First-principles data

* Sc2 Sn1 Te4 [C2/m, No. 12]: HSE06 + spin-orbit coupling undoped Seebeck coefficient (best conducting, 300 K) -222 μV/K, undoped Seebeck coefficient (best conducting, 600 K) -139 μV/K, undoped Seebeck coefficient (best conducting, 900 K) -104 μV/K, undoped Seebeck coefficient (second, 300 K) -62 μV/K, undoped Seebeck coefficient (second, 600 K) -28 μV/K, undoped Seebeck coefficient (second, 900 K) -8 μV/K
* As1 In3 Te4 Zn1 [P1, No. 1]: HSE06 + spin-orbit coupling undoped Seebeck coefficient (best conducting, 600 K) -635 μV/K, undoped Seebeck coefficient (best conducting, 900 K) -429 μV/K, undoped Seebeck coefficient (second, 600 K) -661 μV/K, undoped Seebeck coefficient (second, 900 K) -393 μV/K, undoped Seebeck coefficient (third, 600 K) -593 μV/K, undoped Seebeck coefficient (third, 900 K) -353 μV/K
* As2 Pt1 [Pa3̄, No. 205]: r²SCAN + spin-orbit coupling (remark: The undoped crystal's own electrons and holes change the coefficient by 10 μV/K or more up to 10¹⁹ per cm³ at 600 K and up to 10¹⁹ at 900 K, and the second set's often at heavier doping and lower temperature too. Those values hang on the gap, and on giving electrons and holes the same relaxation time. r2SCAN usually makes a gap too narrow. HSE06 gives these bands a gap of 0.64 eV) undoped Seebeck coefficient (300 K) -71 μV/K, undoped Seebeck coefficient (600 K) -16 μV/K, undoped Seebeck coefficient (900 K) 1 μV/K
* S1 Se2 Zr1 [P2₁/m, No. 11]: r²SCAN + spin-orbit coupling (remark: The undoped crystal's own electrons and holes change the coefficient by 10 μV/K or more up to 10¹⁸ per cm³ at 600 K and up to 10¹⁹ at 900 K, and the second set's often at heavier doping and lower temperature too. Those values, of which some even have their sign reversed, hang on the gap, and on giving electrons and holes the same relaxation time. r2SCAN usually makes a gap too narrow. HSE06 gives these bands a gap of 1.25 eV) undoped Seebeck coefficient (best conducting, 600 K) -770 μV/K, undoped Seebeck coefficient (best conducting, 900 K) -570 μV/K, undoped Seebeck coefficient (second, 600 K) 706 μV/K, undoped Seebeck coefficient (second, 900 K) 538 μV/K, undoped Seebeck coefficient (third, 600 K) 32 μV/K, undoped Seebeck coefficient (third, 900 K) 95 μV/K
* Hf2 Mg3 N6 Ti1 [C2/m, No. 12]: HSE06 + spin-orbit coupling undoped Seebeck coefficient (900 K) -330 μV/K
* Ba1 Ge1 [Cmcm, No. 63]: HSE06 + spin-orbit coupling undoped Seebeck coefficient (c, 300 K) -4 μV/K, undoped Seebeck coefficient (c, 600 K) -4 μV/K, undoped Seebeck coefficient (c, 900 K) -7 μV/K
* Cu2 Se1 Te2 Zr1 [C2/m, No. 12]: r²SCAN + spin-orbit coupling (remark: The undoped crystal's own electrons and holes change the coefficient by 10 μV/K or more up to 10¹⁸ per cm³ at 300 K, up to 10¹⁹ at 600 K and up to 10²⁰ at 900 K, and the second set's often at heavier doping and lower temperature too. Those values hang on the gap, and on giving electrons and holes the same relaxation time. r2SCAN usually makes a gap too narrow. HSE06 gives these bands a gap of 0.60 eV) undoped Seebeck coefficient (third, 300 K) -82 μV/K, undoped Seebeck coefficient (third, 600 K) -89 μV/K, undoped Seebeck coefficient (third, 900 K) -57 μV/K
* Ag2 S4 Sn1 Sr1 [I222, No. 23]: r²SCAN + spin-orbit coupling (remark: The undoped crystal's own electrons and holes change the coefficient by 10 μV/K or more up to 10¹⁸ per cm³ at 600 K and up to 10¹⁹ at 900 K, and the second set's often at heavier doping and lower temperature too. Those values hang on the gap, and on giving electrons and holes the same relaxation time. r2SCAN usually makes a gap too narrow. HSE06 gives these bands a gap of 1.11 eV) undoped Seebeck coefficient (c, 300 K) -387 μV/K, undoped Seebeck coefficient (c, 600 K) -216 μV/K, undoped Seebeck coefficient (c, 900 K) -151 μV/K
* LaTe2 [Pma2]: HSE06 + spin-orbit coupling undoped Seebeck coefficient (c, 300 K) -83 μV/K, undoped Seebeck coefficient (c, 600 K) -131 μV/K, undoped Seebeck coefficient (c, 900 K) -152 μV/K
* AgSnSbS4 [Imma]: r²SCAN + spin-orbit coupling (remark: The undoped crystal's own electrons and holes change the coefficient by 10 μV/K or more up to 10²⁰ per cm³ at 300 K, up to 10²⁰ at 600 K and up to 10²¹ at 900 K, and the second set's often at heavier doping and lower temperature too. Those values, of which some even have their sign reversed, hang on the gap, and on giving electrons and holes the same relaxation time. r2SCAN usually makes a gap too narrow. HSE06 gives these bands a gap of 0.43 eV) undoped Seebeck coefficient (300 K) -56 μV/K, undoped Seebeck coefficient (600 K) -61 μV/K, undoped Seebeck coefficient (900 K) -65 μV/K
* As1 Bi3 Te3 [P2₁/m, No. 11]: r²SCAN + spin-orbit coupling (remark: The undoped crystal's own electrons and holes change the coefficient by 10 μV/K or more up to 10²⁰ per cm³ at 300 K, up to 10²¹ at 600 K and up to 10²¹ at 900 K, and the second set's often at heavier doping and lower temperature too. Those values, of which some even have their sign reversed, hang on the overlap, and on giving electrons and holes the same relaxation time. r2SCAN can close a real gap. HSE06 gives these bands no gap) undoped Seebeck coefficient (third, 300 K) -106 μV/K, undoped Seebeck coefficient (third, 600 K) -104 μV/K, undoped Seebeck coefficient (third, 900 K) -101 μV/K
* GeSbS [Pnna]: r²SCAN + spin-orbit coupling undoped Seebeck coefficient (900 K) -626 μV/K
* InSe [I4/mmm]: r²SCAN + spin-orbit coupling (remark: The undoped crystal's own electrons and holes change the coefficient by 10 μV/K or more up to 10²⁰ per cm³ at 300 K, up to 10²⁰ at 600 K and up to 10²⁰ at 900 K, and the second set's often at heavier doping and lower temperature too. Those values, of which some even have their sign reversed, hang on the overlap, and on giving electrons and holes the same relaxation time. r2SCAN can close a real gap. HSE06 gives these bands a gap of 0.13 eV) undoped Seebeck coefficient (300 K) -11 μV/K, undoped Seebeck coefficient (600 K) -20 μV/K, undoped Seebeck coefficient (900 K) -27 μV/K
* Li7 Sn2 [Cmmm, No. 65]: HSE06 + spin-orbit coupling undoped Seebeck coefficient (a, 300 K) -19 μV/K, undoped Seebeck coefficient (a, 600 K) -33 μV/K, undoped Seebeck coefficient (a, 900 K) -39 μV/K, undoped Seebeck coefficient (b, 300 K) -20 μV/K, undoped Seebeck coefficient (b, 600 K) -27 μV/K, undoped Seebeck coefficient (b, 900 K) -26 μV/K
* Au1 Ba1 La1 Se2 Te1 [Cmcm, No. 63]: r²SCAN + spin-orbit coupling undoped Seebeck coefficient (a, 900 K) 39 μV/K, undoped Seebeck coefficient (b, 900 K) -809 μV/K, undoped Seebeck coefficient (c, 900 K) 203 μV/K
* Ag2 Ge1 Hg1 S1 Te3 [Cm, No. 8]: HSE06 + spin-orbit coupling undoped Seebeck coefficient (best conducting, 300 K) -290 μV/K, undoped Seebeck coefficient (best conducting, 600 K) -245 μV/K, undoped Seebeck coefficient (best conducting, 900 K) -220 μV/K, undoped Seebeck coefficient (second, 300 K) -341 μV/K, undoped Seebeck coefficient (second, 600 K) -267 μV/K, undoped Seebeck coefficient (second, 900 K) -250 μV/K